Calculated properties

According to binary-encounter-Bethe (BEB) theory on G0W0 levels//ωB97X-D3(BJ), gaseous InMe2 (name: dimethylindium) (remark: not checked against measurements) has an electron ionization (EI) cross-section peak energy of 69 eV.